DFT results

| formula | case | functional | remark | result |
|---|---|---|---|---|
| wz-AlN:Mg,Sn with 25% Mg and 25% Sn as percentages of all cation sites | fully relaxed Al₂₄Mg₁₂Sn₁₂N₄₈ supercell, one special quasi-random structure | r2SCAN+rVV10 | - | mean Born effective charge of Al, ⊥ c 2.56 e; average Born effective charge of Al along the c axis 2.67 e; mean Born effective charge of Mg, ⊥ c 1.85 e; average Born effective charge of Mg along the c axis 1.97 e; mean Born effective charge of Sn, ⊥ c 3.20 e; average Born effective charge of Sn along the c axis 3.48 e |
| wurtzite Al0.67Sc0.33N with Gd on 8.33% of the cation sites | stress-free, one quasi-random Al28Sc16Gd4N48 cell | r2SCAN+rVV10 | - | mean Born effective charge of Al, ⊥ c 2.67 e; average Born effective charge of Al along the c axis 2.75 e; mean Born effective charge of Sc, ⊥ c 3.02 e; average Born effective charge of Sc along the c axis 3.29 e; mean Born effective charge of Gd, ⊥ c 3.19 e; average Born effective charge of Gd along the c axis 3.36 e |
| wurtzite AlN with Sc on 33.3% of the cation sites | (0001) film at -3% biaxial strain, one quasi-random Al32Sc16N48 cell | r2SCAN+rVV10 | - | mean Born effective charge of Al, ⊥ c 2.62 e; average Born effective charge of Al along the c axis 2.73 e; mean Born effective charge of Sc, ⊥ c 3.04 e; average Born effective charge of Sc along the c axis 3.14 e; mean Born effective charge of N, ⊥ c -2.76 e; average Born effective charge of N along the c axis -2.87 e |
| monoclinic Hf₀.₅Zr₀.₅O₂ of space group P21/c doped with Al (6.25% of cation sites) and Si (3.12% of cation sites), compensated by vacancies on 1.56% of O sites | fully relaxed Zr₁₅Hf₁₄Al₂SiO₆₃ supercell, one special quasi-random structure | r2SCAN+rVV10 | - | Z*(Al), mean 3.39 e; Z*(Hf), mean 5.10 e; Z*(Zr), mean 5.19 e; Z*(Si), mean 3.72 e; Z*(O), mean -2.54 e |
| Y-doped wurtzite Al₀.₈₃Sc₀.₁₇N with Y on 16.7% of cation sites | fully relaxed Al₃₂Sc₈Y₈N₄₈ supercell, one special quasi-random structure | r2SCAN+rVV10 | - | mean Born effective charge of Al, ⊥ c 2.62 e; average Born effective charge of Al along the c axis 2.71 e; mean Born effective charge of Y, ⊥ c 3.19 e; average Born effective charge of Y along the c axis 3.34 e; mean Born effective charge of Sc, ⊥ c 3.06 e; average Born effective charge of Sc along the c axis 3.30 e |
| tetragonal (P42/nmc) HfO2 with Al on 12.5% of the cation sites and compensating vacancies on 3.12% of the O sites | clamped to the polar phase's (001) plane at +2% biaxial strain, in its own lowest orientation, one quasi-random Hf28Al4O62 cell | r2SCAN+rVV10 | the tetragonal cell is distorted, and is tetragonal only on average | Z*(Al), mean 3.08 e; Z*(Hf), mean 5.09 e; Z*(O), mean -2.50 e |
| tetragonal (P42/nmc) HfO₂:Al with Al at a cation-site fraction of 6.25% and compensating V_O at an O-site fraction of 1.56% | +3% biaxial strain relative to the polar phase's (111) plane, lowest-energy orientation for this phase, one Hf₃₀Al₂O₆₃ SQS cell | r2SCAN+rVV10 | the tetragonal cell is distorted, and is tetragonal only on average | Z*(Al), mean 3.17 e; Z*(Hf), mean 5.13 e; Z*(O), mean -2.54 e |
| In-doped wurtzite Al₀.₈₃Sc₀.₁₇N with In on 12.5% of cation sites | fully relaxed Al₃₄Sc₈In₆N₄₈ supercell, one special quasi-random structure | r2SCAN+rVV10 | - | mean Born effective charge of Al, ⊥ c 2.60 e; average Born effective charge of Al along the c axis 2.72 e; mean Born effective charge of In, ⊥ c 2.64 e; average Born effective charge of In along the c axis 2.87 e; mean Born effective charge of Sc, ⊥ c 3.00 e; average Born effective charge of Sc along the c axis 3.24 e |